DFT results

formula & space group & case & functional & remark & result \\
\hline
Ru(dmbd)(CO)$_3$* → Ru(CO)$_3$* + dmbd* step on a ruthenium(0001) surface precovered with 3.8 CO per nm² & - & 1.59 nm² cell, dmbd: 2,3-dimethylbutadiene & optB88-vdW//rev-vdW-DF2 & the same calculation in rev-vdW-DF2 missed its lab check on clean surfaces' barriers; a ligand is bound by another atom than usual; an adsorbed state may be short-lived; the barrier may be far too high, as the top wasn't joined to the reactant; no saddle, as the path falls straight to the products & energy of the proposed path's top above the adsorbed reactant 0.74 eV \\
H at the Σ3(112)[1$\bar{1}$0] symmetric tilt GB in fcc Ir & - & solute in interstitial positions, 1.38 per nm² of boundary area & PBEsol + Landauer transport & the same calculation in r2SCAN missed its lab check on pure metals' clean boundaries; may not be converged & specific resistance added to the clean boundary's -0.014 fΩ m²; specific resistance 0.549 fΩ m²; mean electron reflection probability 52.5 %; Landauer conductance per area 0.9560 ×10¹⁵ S/m² \\
Ge substituting for Si near the interface of SiO$_2$ on Si$_3$N$_4$ & - & at a depth of 0.9 Å in amorphous SiO$_2$ from interface 2, with 1 N and 3 O nearest neighbors & TASK & one site in one model; shallow levels aren't counted & stable charge with the Fermi level at the VBM of amorphous Si3N4 0.00 e; stable charge with the Fermi level at the CBM of amorphous Si3N4 -2 e \\
InAs (space group F-43m) doped with 5.6×10²⁰ cm⁻³ Cl occupying 3.12% of the As sublattice & - & periodic array of neutral dopants, at the undoped r2SCAN+rVV10 lattice, site symmetry mm2, no spin-orbit coupling & TASK on r2SCAN geometries & not checked against measurements; the host is distorted throughout the cell & shift of the valence band edge on doping (aligned at the host's cores) -0.049 eV; spectral weight kept by the valence band edge 87 %; share of the valence band edge on Cl 0.7 %; shift of the conduction band edge on doping (aligned at the host's cores) 0.235 eV; spectral weight kept by the conduction band edge 73 %; share of the conduction band edge on Cl 0.7 % \\
non-crystalline Ga-Zn oxide of metal composition Ga:Zn = 1:2 & - & Ga atom (bonded to 4 O at 1.82 to 1.89 Å) (the higher in coupling of 2 such), defect-free, melt-quenched sample 7 & HSE06 on r2SCAN geometries & such values missed their lab check; a learned potential made the glass & quadrupole coupling C_Q of ⁷¹Ga 20.6 MHz \\
beta-Si$_3$N$_4$ & P6$_3$/m, hexagonal & hafnium–silicon defect pair (Hf$_\text{Si}$–Si$_\text{N}$), charge 0, spin 1/2, on the N site with 3 Si at a mean 1.74 Å, about C1 symmetry, nucleus: Hf with 4 N at 2.02 to 2.83 Å, part of the defect, 2.68 Å from the atom with the most spin & r2SCAN on HSE06 geometries & - & net spin on the atom (in its Voronoi cell) 0.198 electrons \\
non-crystalline In-Zn oxide of metal composition In:Zn = 1:1 & - & O atom (neighbours In at 2.12 Å (which has 6 O), In at 2.18 Å (6 O), In at 2.27 Å (6 O), In at 2.45 Å (6 O)), quenched structure 5, no defects, broadening of 1 eV, energy axis shifted so the ZnO peak matches experiment & LAK with a full core hole on r2SCAN geometries & such values missed their lab check; a learned potential made the glass & onset of the O K-edge absorption (where the cross-section reaches 0.25 Mb) 531.28 eV; centroid of the O K-edge absorption (over 528 to 548 eV) 537.94 eV; peak energy of the O K-edge absorption (1st of 3 peaks) 533.0 eV; peak energy of the O K-edge absorption (2nd of 3 peaks) 537.9 eV; peak energy of the O K-edge absorption (3rd of 3 peaks) 539.9 eV \\
Si0.5Ge0.5(100)-(2×1), with one H on each dimer atom & - & etch step (*Si)SiH3 → *SiH + SiH2(g) (SiH2 leaving; once the site has reacted with 2 H2), at the Si that starts bonded to H at 1.48, H at 1.48, H at 1.49 and Si at 2.35 Å, whose 1.48 Å bond breaks, whose 2.35 Å bond breaks, 1.22 nm² cell & r2SCAN+rVV10 & this method missed its lab check on barriers; one random arrangement of the alloy; the products lie above the transition state; the saddle covers only part of the step & activation barrier 1.70 eV; overall barrier (largest rise from any state to a later one, desorption included) 2.77 eV \\
4H-SiC & P63mc & interstitial N next to interstitial N, in its lowest form at each charge & HSE06 hybrid DFT & not checked against measurements & transition level above valence band (0/-2) 2.77 eV; pressure coefficient of the transition level's height above the valence band (0/-2) 2 meV/GPa; pressure coefficient of the transition level's depth below the conduction band (0/-2) 0 meV/GPa \\
Mn_Al at the Σ5 (210)[001] STGB of CsCl-type NiAl & - & area per solute atom of 0.73 nm² & DFT (PBEsol) & not checked against measurements & Rice-Wang change in the work of separation per solute atom (negative if embrittling) (solute at its most stable site on either fracture surface) 0.29 eV \\
the reaction Ni(CH2CHCH2)(Cp)* → Ni(CH2CCH2)(Cp)* + H* on Ni-terminated δ-Ni2Si(100) (axes b < a < c) precovered with 3.8 Cl per nm² & - & 1.05 nm² cell & harmonic transition-state theory on RPBE//rev-vdW-DF2 & the layer rearranges into a higher form than its reference, and a lower one may exist; may be too fast, as any rise to the separated fragments isn't counted; the reactant is unbound in this method, so this means little & log10 of the forward rate constant in s⁻¹ (200 °C) 0.6; log10 of the forward rate constant in s⁻¹ (300 °C) 2.8; log10 of the forward rate constant in s⁻¹ (400 °C) 4.4 \\
W & Pm$\bar{3}$n, cubic & chromium substitutional (Cr$_\text{W}$), lowest-energy inequivalent site & RPBE on r2SCAN geometries & not checked against measurements & solution energy (against bulk Cr) 0.29 eV \\
C & Fd-3m & O on C's site next to Sn on C's site, charge +1, spin 1/2, about Cs symmetry, nucleus: Sn with 1 O at 1.88 Å and 5 C at 1.88 to 2.58 Å, part of the defect, 2.61 Å from the atom with the most spin & PBEsol on HSE06 geometries & the isotropic part lacks core polarization & isotropic ¹¹⁹Sn hyperfine coupling a 57.4 MHz; axial ¹¹⁹Sn hyperfine coupling b (A∥ = a + 2b) -21.0 MHz \\
N$_2$H$_4$ on F/Mo(321) at an F precoverage of 10.8 atoms/nm² & - & 1.11 nm² surface supercell & optB88-vdW//rev-vdW-DF2 & the same calculation in rev-vdW-DF2 missed its lab check on clean surfaces; the layer rearranges into a higher form than its reference, and a lower one may exist & adsorption energy (negative if bound) -1.41 eV; change in adsorption energy from the clean surface (positive if weaker) 0.44 eV \\
alpha-quartz GeO$_2$ & - & migration of the fluorine interstitial, path: the lowest for long-range travel along one line, charge +1 & HSE06 hybrid DFT & a rival form or path lies close; not checked against measurements & lowest principal value of the saddle's elastic dipole less the ground state's orientation average (positive if it expands the crystal) -1.7 eV; middle principal value of the saddle's elastic dipole less the ground state's orientation average (positive if it expands the crystal) -0.9 eV; highest principal value of the saddle's elastic dipole less the ground state's orientation average (positive if it expands the crystal) 4.3 eV \\
bare Cu(111) & - & N atom (bonded to 2 C and Zr, and to Cu of the surface; one of 3 alike) of intact adsorbed ZrCp(NMe2)3, coverage 0.67 per nm² & r2SCAN+rVV10 & - & bond length N-C 1.46 Å; bond length N-Zr 2.15 Å; bond length N-Cu (to the surface) 2.22 Å; height above the adsorbate-free surface's top heavy atom 2.5 Å \\